Simulation summary

## YZnON (space group P3m1), (01-12) surface
DFT (r2SCAN) results
surface energy σ: 1.07 J m⁻²

## Cu3Na2O4 (space group No. 62)
DFT (r2SCAN) results
density ρ: 4.58 g cm⁻³
energy above the convex hull of competing phases: 13 meV per atom
atomization energy per atom: 3.86 eV atom⁻¹
density of states at the Fermi level: 0.25 per eV per atom

## Mn2O6Ru (space group No. 136)
DFT (r2SCAN) results
E_form: -1.74 eV atom⁻¹

## Bi2GaSnTe6 (space group Cm)
r²SCAN+rVV10 results
density ρ: 6.71 g cm⁻³
energy above the convex hull of competing phases: 81 meV per atom
atomization energy per atom: 2.88 eV atom⁻¹
density of states at the Fermi level: 0.36 per eV per atom

## Ga2SiTe5 (space group No. 36)
r²SCAN+rVV10 results
volume: 31.4 A^3/atom

## Zn7FeScO10 (space group R3m)
r²SCAN+U results
calculated energy gap: 1.54 eV

## CrFeGe (space group No. 189)
DFT (r2SCAN) results
volume: 13.7 A^3/atom

## CrNb5O6 (space group No. 123)
DFT (r2SCAN) results
density ρ: 6.97 g cm⁻³
energy above the convex hull of competing phases: 51 meV per atom
atomization energy per atom: 6.53 eV atom⁻¹
density of states at the Fermi level: 0.34 per eV per atom